Calculated properties

Li2TaNbO6 [R3] by SevenNet-0+D3(BJ) (machine-learned potential) => alloy formation enthalpy from the R3c parent compounds LiTaO3 and LiNbO3 1.014 meV atom⁻¹